{"compound": "half-Heusler TiNiSn", "space_group": "F-43m", "method": "r2SCAN+rVV10", "formation energy [eV/atom]": -0.6}
{"compound": "Al1 Ge1 Mn6", "space_group": "#123", "method": "DFT-r2SCAN", "formation energy [eV/atom]": -0.2}
{"compound": "Rb2Sb4S7", "space_group": "P-1", "method": "r2SCAN+rVV10", "formation energy [eV/atom]": -0.7}
{"compound": "orthorhombic Ti₃Sn", "method": "r2SCAN+rVV10", "formation energy [eV/atom]": -0.4}
{"compound": "Ge2 Ni1 Y3", "space_group": "#62", "method": "DFT-PBEsol", "formation energy [eV/atom]": -0.9}
{"compound": "La1 Ni1 Si2", "space_group": "#63", "method": "DFT-r2SCAN", "formation energy [eV/atom]": -0.8}
{"compound": "Al3 Si1", "space_group": "#221", "method": "DFT-r2SCAN", "formation energy [eV/atom]": 0.2}
{"compound": "Nd2Er3Te6", "space_group": "C2/m", "method": "r2SCAN+rVV10", "formation energy [eV/atom]": -1.6}
{"compound": "Be1 Te2 Zn1", "space_group": "#122", "method": "HSE06+D3", "formation energy [eV/atom]": -0.5}
{"compound": "I1 N1 Zn2", "space_group": "#62", "method": "DFT-r2SCAN", "formation energy [eV/atom]": -0.3}
{"compound": "Cd2GeSe4", "space_group": "I-42m", "method": "r2SCAN+rVV10", "formation energy [eV/atom]": -0.5}
{"compound": "Co3 Fe1", "space_group": "#225", "method": "DFT-r2SCAN", "formation energy [eV/atom]": -0.1}
{"compound": "Hg2 Ir2 O7", "space_group": "#227", "method": "DFT-r2SCAN", "formation energy [eV/atom]": -0.7}
{"compound": "BaCo2(PO4)2", "space_group": "P-3", "method": "r2SCAN+U", "formation energy [eV/atom]": -2.4}
{"compound": "Bi2 In2 Sr1", "space_group": "#194", "method": "r2SCAN+rVV10", "formation energy [eV/atom]": -0.5}
{"compound": "Er4 Ge1 Te3", "space_group": "#65", "method": "DFT-r2SCAN", "formation energy [eV/atom]": -1.5}
{"compound": "YInS3", "space_group": "P212121", "method": "DFT-r2SCAN", "formation energy [eV/atom]": -1.5}
{"compound": "Sc3 Tc1", "space_group": "#194", "method": "r2SCAN+rVV10", "formation energy [eV/atom]": 0.0}
{"compound": "Al1 Ge1 Te3", "space_group": "#162", "method": "DFT-r2SCAN", "formation energy [eV/atom]": -0.3}
{"compound": "Cu3 Se3 Sr1", "space_group": "#148", "method": "r2SCAN+rVV10", "formation energy [eV/atom]": -0.8}
{"compound": "Al1 Cu2 Ga1 Se4", "space_group": "#82", "method": "DFT-r2SCAN", "formation energy [eV/atom]": -0.7}
{"compound": "Ca2ZrTiGe2O10", "space_group": "P-1", "method": "DFT-r2SCAN", "formation energy [eV/atom]": -2.9}
{"compound": "half-Heusler ZrNiSn", "space_group": "F-43m", "method": "r2SCAN+rVV10", "formation energy [eV/atom]": -0.8}
{"compound": "CuMg2GaS4", "space_group": "Pmn21", "method": "DFT-r2SCAN", "formation energy [eV/atom]": -1.2}
{"compound": "Li4 Mn3 O16 V3 W2", "space_group": "#8", "method": "r2SCAN+U", "formation energy [eV/atom]": -2.3}
{"compound": "Ag3 Cl1 Se4", "space_group": "#5", "method": "HSEsol", "formation energy [eV/atom]": -0.1}
{"compound": "sinoite (disilicon dinitride oxide)", "method": "DFT-HSE06", "formation energy [eV/atom]": -1.7, "experimental value": "formation enthalpy -887.5 kJ/mol, or -1.84 eV/atom (sinoite, 298.15 K)"}
{"compound": "VFe", "space_group": "Pm-3m", "method": "DFT-r2SCAN", "formation energy [eV/atom]": -0.1}
{"compound": "Ba3 O7 V2", "space_group": "#139", "method": "DFT-HSE06", "formation energy [eV/atom]": -2.8}
{"compound": "Ag2 In1 Mg1", "space_group": "#225", "method": "DFT-r2SCAN", "formation energy [eV/atom]": -0.2}
{"compound": "MgCd2S3", "space_group": "Imm2", "method": "r2SCAN+rVV10", "formation energy [eV/atom]": -1.1}
{"compound": "Ba1 Pd1 Si1", "space_group": "#198", "method": "DFT-PBEsol", "formation energy [eV/atom]": -0.8}